First-principles data

According to HSE, Ca2SnS2O2 [#55] has a theoretical energy band gap of 1.91 eV.

At the GGA-PBEsol level, Y3AlN [Cmcm] shows a bulk elastic modulus of 81 GPa.

According to HSE06+D3(BJ), a sheet of NiV2Se6 [C2/m] (1 layer) has a theoretical energy band gap of 0.00 eV.

At the MACE-MPA-0 (machine-learned potential) level, a substitutional Ta impurity at the Zn site (Ta_Zn) in zincblende zinc sulfide [#216] (substitution level 1/27) shows a substitution energy of 2.10 eV.

At the SCAN+rVV10 level, a substitutional Co impurity at the Ir site (Co_Ir) in intermetallic CrFe4Ir [#216] (substitution level 1/4) shows a density of states N(E) averaged over approximately EF ± 0.4 eV of 0.775 states/eV per atom, a spin polarization P close to the Fermi level of 15.82 %, a net magnetic moment of the simulation cell (spin only) of 60.33 μB and a largest on-site spin moment of 3.035 μB.

At the HSE level, a (10-10) slab of intermetallic Sr2Mg6Sn3 [#189] (7.5 Å slab) (remark: doubtful) shows a density of states N(E) averaged over approximately EF ± 0.2 eV of 0.270 states/eV per atom.

According to DFT-LDA, the (11-20) surface of WMoAl2N4 [P3m1] (7.5 Å film) has an electron work function of 4.16 eV.

At the PET-MAD-S 1.6 (machine-learned potential) level, Al4TeS3Se2 [#8] shows a bulk elastic modulus of 30 GPa.

At the r²SCAN level, P substituting for N in HgCoC4N4Se4 [P1] (1 in 8) shows a net magnetic moment of the simulation cell (spin only) of 6 μB and a largest on-site spin moment of 2.481 μB.

According to PBEsol+D3(BJ), a substitutional Cl impurity at the S site (Cl_S) (next to 1 Cu and 3 In) in copper indium sulfide (CuInS2) [#160] (substitution level 1/14) (remark: doubtful: it includes the strain energy of another functional's geometry) has a substitution energy of 1.20 eV.

According to HSE, NaCaCoH6 [F-43m] has a volume per atom of 9.4 Å^3/atom.

According to HSE12s, a (010) slab of iron gallium germanide FeGaGe [#70] (4.3 Å slab) has an electron work function of 3.99 eV.

According to HISS+SOC, a 2D sheet of tin tungsten molybdenum sulfide SnWMoS6 [#8] (layer count 2) has an E_vac − E_CBM of 4.97 eV.

At the r²SCAN level, a thin (100)-oriented layer of intermetallic Hf2Co2In (≈7-Å-thick layer, indices in the ordered crystal's lattice basis) shows an electron work function of 3.75 eV.

At the mTASK level, the (110) surface of SnPo [F-43m] (10.2 Å film) shows an E_vac − E_CBM of 3.63 eV.

According to PET-MAD-S 1.6 (machine-learned potential), PbCGe2Si6 [Cm] has a volume per atom of 19.7 Å^3/atom.

At the r²SCAN level, ScPtZn [P-62m] shows a bulk elastic modulus of 129 GPa.

At the WC level, a substitutional Ru impurity at the Fe site (Ru_Fe) in magnesium ferrite (MgFe2O4) [#10] (substitution level 1/8) shows a net magnetic moment of the simulation cell (spin only) of 2 μB and a largest on-site spin moment of 3.568 μB.

According to PBEsol+U, a substitutional Au impurity at the Ga site (Au_Ga) in alpha-silver gallium oxide (substitution level 1/7) has a net magnetic moment of the simulation cell (spin only) of 2 μB and a largest on-site spin moment of 0.786 μB.

At the GGA-PBEsol level, a neutral missing vanadium atom (Va_V) (6-fold site) in vanadium tantalum carbide VTaC2 [#143] (36-atom simulation cell) shows a density of states N(E) averaged over approximately EF ± 0.4 eV of 0.415 states/eV per atom.

At the HSE level, a (100) slab of cesium copper gold chloride Cs2CuAuCl6 [#139] (10.7 Å slab) shows an E_vac − E_CBM of 4.84 eV.

According to HSEsol, MgHf4Zn [P4/mmm] has a density of states N(E) averaged over approximately EF ± 0.2 eV of 0.579 states/eV per atom.

According to r²SCAN, a thin (100)-oriented layer of intermetallic MnCoSn4 (thickness: approx. 10 Å) has a total magnetic moment per atom of 0.73 Bohr magnetons per atom.

At the HSE level, Cd4TeSe2S [#8] shows an average distance from S to its 4 nearest neighbors of 2.592 angstrom and an average distance from Te to its 4 nearest neighbors of 2.792 angstrom.

At the r²SCAN level, a neutral missing C atom (V_C) in CsCoC4O4 [#82] (40-atom simulation cell) shows a net magnetic moment of the simulation cell (spin only) of 2 μB and a largest on-site spin moment of 1.324 μB.

According to GGA-PBEsol, intermetallic MnNi3Zn2 [#164] has a density of states N(E) averaged over approximately EF ± 0.4 eV of 0.559 states/eV per atom, a spin polarization P close to the Fermi level of -17.78 % and a largest on-site spin moment of 3.254 μB.

At the SOGGA11 level, a substitutional Mn impurity at the vanadium site (Mn_V) in calcium vanadium oxide CaV2O5 [#59] (substitution level 1/8) shows a net magnetic moment of the simulation cell (spin only) of 2 μB and a largest on-site spin moment of 2.495 μB.

According to r²SCAN, a neutral missing Sr atom (V_Sr) (8-fold site) in intermetallic Sr4Mg3Al [#123] (32-atom simulation cell) has an average outward breathing displacement of the defect's nearest neighbours of -0.594 angstrom and a maximum host-atom displacement of 0.606 angstrom.

According to r²SCAN+rVV10, a substitutional Pt impurity at the Fe site (Pt_Fe) in intermetallic ZrFeCo4 [#216] (substitution level 1/4) has a density of states N(E) averaged over approximately EF ± 0.4 eV of 0.945 states/eV per atom, a spin polarization P close to the Fermi level of -58.06 %, a net magnetic moment of the simulation cell (spin only) of 32.66 μB and a largest on-site spin moment of 3.138 μB.

According to DFT-LDA, intermetallic Nb2Co2Cu [#127] has a density of states N(E) averaged over approximately EF ± 0.4 eV of 0.855 states/eV per atom.

According to r²SCAN+rVV10, a neutral missing Rh atom (V_Rh) (site 1 of 4) in intermetallic MnFe2Rh9 [#123] (supercell size: 48 atoms, reference: pure elements) (remark: not the ground state; doubtful: it includes the strain energy of another functional's geometry) has a formation energy of 2.15 eV.

According to r²SCAN, the (101) surface of K2SCl4Br2 [I4/m] (22.7 Å film) has a theoretical direct gap Eg,dir of 1.974 eV.